{"compound": "Ag3AuGa4Te8 (silver gold gallium telluride)", "space_group": "Pc", "method": "r2SCAN+rVV10", "bulk elastic modulus [GPa]": 51}